First-principles data

Formula; Space group; Functional; K0 [GPa]
InMg3Zn; C2/m; PET-OMat-S (machine-learned potential); 40